Computed values

The V(Co)^{0} defect (8-fold site) in TiIr2Co3Al2 (space group P-4m2) (32-site supercell) was studied in GGA-PBEsol, where its near-Fermi-level density of states (DOS, window half-width ≈ 0.4 eV) equals 0.658 states/eV per atom, its near-EF spin polarization equals -37.45 %, its M_tot per cell equals 10.33 μ_B and its maximum site-projected spin moment equals 1.619 μ_B.

ordered InP0.5Sb0.5 (space group P-1) was studied in DFT-LDA, where its near-Fermi-level density of states (DOS, window half-width ≈ 0.4 eV) equals 0.331 states/eV per atom.

Hf substituting for Zr in Zr3Zn3N (space group Fd-3m) (1 in 12) was studied in GGA-PBEsol, where its near-Fermi-level density of states (DOS, window half-width ≈ 0.4 eV) equals 0.641 states/eV per atom.

Hg substituting for Ga in Y2ScGa2 (space group P4/mbm) (1 in 12) was studied in r2SCAN+SOC, where its near-Fermi-level density of states (DOS, window half-width ≈ 0.4 eV) equals 0.899 states/eV per atom.

MnPd14Au (space group P4/mmm) was studied in HISS, where its near-Fermi-level density of states (DOS, window half-width ≈ 0.4 eV) equals 0.406 states/eV per atom, its near-EF spin polarization equals -57.88 % and its maximum site-projected spin moment equals 4.526 μ_B.

The Mg(Au)^{0} defect in BaMgAu2Ga (space group I-4m2) (25-site supercell) was studied in HSE03, where its near-Fermi-level density of states (DOS, window half-width ≈ 0.4 eV) equals 0.489 states/eV per atom.

HfZrSbAs (space group P63mc) was studied in r2SCAN+SOC, where its near-Fermi-level density of states (DOS, window half-width ≈ 0.4 eV) equals 0.293 states/eV per atom.

Within r2SCAN+rVV10, the Zn(Co) defect in Mn2CoIn (space group F-43m) (1 of 8 replaced) (remark: doubtful) is found to have a near-Fermi-level density of states (DOS, window half-width ≈ 0.4 eV) of 0.649 states/eV per atom, a near-EF spin polarization of -19.24 %, a M_tot per cell of 0.346 μ_B and a maximum site-projected spin moment of 4.060 μ_B.

NbMo7 (space group R-3m) was studied in optB88-vdW, where its near-Fermi-level density of states (DOS, window half-width ≈ 0.4 eV) equals 0.575 states/eV per atom.

B2 IrAl (space group Pm-3m) was studied in rev-vdW-DF2, where its near-Fermi-level density of states (DOS, window half-width ≈ 0.4 eV) equals 0.377 states/eV per atom.

The Al(Si) defect in CaRuPtSi2 (space group I-4m2) (1 of 10 replaced) was studied in GGA-PBEsol, where its near-Fermi-level density of states (DOS, window half-width ≈ 0.4 eV) equals 0.370 states/eV per atom.

The V(Ba)^{0} defect (site 2 of 2) in Ba3YFe2O9 (space group P-3m1) (30-site supercell) was studied in r²SCAN, where its near-Fermi-level density of states (DOS, window half-width ≈ 0.4 eV) equals 0.197 states/eV per atom, its near-EF spin polarization equals -11.04 %, its M_tot per cell equals 12.14 μ_B and its maximum site-projected spin moment equals 2.527 μ_B.